{"formula": "B3Al2P5", "sg": "R3m", "xc": "PBE", "density [g/cm³]": 2.639, "mean distance to the nearest neighbour [Å]": 2.053, "lattice constant a [Å]": 3.462, "lattice constant c [Å]": 43.89, "mean distance from the B site to its 4 nearest neighbours [Å]": 2.062}
{"formula": "NiPtW2", "sg": "Pmmm", "xc": "PBE", "density [g/cm³]": 17.68, "mean distance to the nearest neighbour [Å]": 2.628, "lattice constant a [Å]": 2.699, "lattice constant b [Å]": 4.009, "lattice constant c [Å]": 5.395, "mean distance from the Pt site to its 12 nearest neighbours [Å]": 2.767}
{"formula": "Ga4Al2P5Sb", "sg": "Pm", "xc": "PBEsol", "density [g/cm³]": 3.921, "mean distance to the nearest neighbour [Å]": 2.376, "lattice constant a [Å]": 6.808, "lattice constant b [Å]": 3.933, "lattice constant c [Å]": 9.642, "β of the conventional cell [°]": 90.06}
{"formula": "Co4PdPt", "sg": "R-3m", "xc": "PBE", "remark": "doubtful", "density [g/cm³]": 10.70, "mean distance to the nearest neighbour [Å]": 2.307, "lattice constant a [Å]": 4.368, "lattice constant c [Å]": 15.13, "mean distance from the Co site to its 8 nearest neighbours [Å]": 2.531}
{"formula": "PbSiO3", "sg": "R32", "experiment": "PbSiO3 (monoclinic, P2/c): density = 6.49 g/cm³ (293 K)", "xc": "PBE", "density [g/cm³]": 7.791, "mean distance to the nearest neighbour [Å]": 1.965, "lattice constant a [Å]": 5.575, "lattice constant c [Å]": 13.46, "mean distance from the Si site to its 6 nearest neighbours [Å]": 1.881}
{"formula": "VAlBa2Se6", "sg": "P4/mmm", "xc": "PBE", "density [g/cm³]": 5.342, "mean distance to the nearest neighbour [Å]": 2.711, "lattice constant a [Å]": 4.987, "lattice constant c [Å]": 10.33, "mean distance from the Se site to its first shell of neighbours [Å]": 2.504}
{"formula": "Cu2ZnPbO4", "sg": "P-3m1", "xc": "PBEsol", "density [g/cm³]": 6.877, "mean distance to the nearest neighbour [Å]": 1.888, "lattice constant a [Å]": 3.344, "lattice constant c [Å]": 11.56, "mean distance from the Pb site to its 6 nearest neighbours [Å]": 2.321}
{"formula": "VErC2", "sg": "R-3m", "xc": "PBEsol", "density [g/cm³]": 9.006, "mean distance to the nearest neighbour [Å]": 2.179, "lattice constant a [Å]": 3.116, "lattice constant c [Å]": 15.93, "mean distance from the V site to its 6 nearest neighbours [Å]": 2.115}
{"formula": "face-centered cubic ruthenium", "experiment": "Ru (cph, P63/mmc): density = 12.45 g/cm³ (293 K)", "xc": "PBEsol", "density [g/cm³]": 12.55, "mean distance to the nearest neighbour [Å]": 2.664, "lattice constant a [Å]": 3.768, "mean distance from the Ru site to its 12 nearest neighbours [Å]": 2.664}
{"formula": "cubic rubidium sulfide", "case": "-2% equibiaxial strain in (001)", "experiment": "unstrained Rb2S (C1, Fm-3m): density = 2.912 g/cm³", "xc": "PBE", "density [g/cm³]": 2.917, "mean distance to the nearest neighbour [Å]": 3.349, "shortest distance from Rb to its first shell of neighbours [Å]": 3.349, "longest distance from Rb to its first shell of neighbours [Å]": 3.349, "strain normal to the (001) plane [%]": 1.337}
{"formula": "VNbO4", "sg": "Cmmm", "xc": "PBE", "density [g/cm³]": 5.158, "mean distance to the nearest neighbour [Å]": 2.001, "lattice constant a [Å]": 6.624, "lattice constant b [Å]": 6.730, "lattice constant c [Å]": 3.002, "mean distance from the Nb site to its 6 nearest neighbours [Å]": 2.011}
{"formula": "Zn3STe2", "sg": "P3m1", "xc": "PBEsol", "density [g/cm³]": 5.384, "mean distance to the nearest neighbour [Å]": 2.469, "lattice constant a [Å]": 4.128, "lattice constant c [Å]": 10.10, "mean distance from the Zn site to its 4 nearest neighbours [Å]": 2.531}
{"formula": "ordered In0.8Al0.2N", "sg": "R3m", "xc": "PBE", "density [g/cm³]": 6.170, "mean distance to the nearest neighbour [Å]": 2.093, "lattice constant a [Å]": 3.477, "lattice constant c [Å]": 42.89, "mean distance from the N site to its 4 nearest neighbours [Å]": 2.136}
{"formula": "Sn2CoLi6", "sg": "P-62m", "xc": "PBEsol", "density [g/cm³]": 3.659, "mean distance to the nearest neighbour [Å]": 2.723, "lattice constant a [Å]": 7.905, "lattice constant c [Å]": 2.835, "mean distance from the Sn site to its 11 nearest neighbours [Å]": 2.900}
{"formula": "Sr2Pb2As3Cl3", "sg": "Cm", "xc": "PBE", "density [g/cm³]": 5.221, "mean distance to the nearest neighbour [Å]": 2.898, "lattice constant a [Å]": 15.76, "lattice constant b [Å]": 4.404, "lattice constant c [Å]": 9.299, "β of the conventional cell [°]": 114.9}
{"formula": "FeMgSrH6", "sg": "F-43m", "xc": "PBEsol", "density [g/cm³]": 3.517, "mean distance to the nearest neighbour [Å]": 1.772, "lattice constant a [Å]": 6.898, "mean distance from the Sr site to its 12 nearest neighbours [Å]": 2.443}